With HSE06-D3(BJ)//r²SCAN+rVV10, we obtain for a neutral As atom on N's site in H-covered AlN(0001) (3/4 of top-layer atoms capped by H, 1.00 nm² supercell) (remark: r2SCAN+rVV10 missed its lab check; includes a rearrangement of the surface) a segregation energy from the sixth atomic layer to the second atomic layer (negative if favourable) of -2.70 eV and a segregation energy from the sixth atomic layer to the fourth atomic layer (negative if favourable) of -0.57 eV. Calculations on a neutral Sb atom on N's site in clean GaN(10-10) (1.32 nm² cell) with RPBE//r²SCAN+rVV10 (remark: r2SCAN+rVV10 missed its lab check; includes a rearrangement of the surface) yield a segregation energy from the sixth atomic layer to the second atomic layer, negative if favourable of -4.09 eV and an E_seg(6→3), negative = favourable of -0.90 eV. With rev-vdW-DF2//r²SCAN+rVV10, we obtain for a neutral S atom on N's site in clean GaN(0001)-2×2 with Ga adatoms (1.05 nm² cell) (remark: r2SCAN+rVV10 missed its lab check; may include the trapping of the dopant's carrier; the polar slab has an unscreened field) a segregation energy from the sixth atomic layer to the second atomic layer, negative if favourable of -1.31 eV and an E(layer 4) − E(layer 6) of -0.41 eV.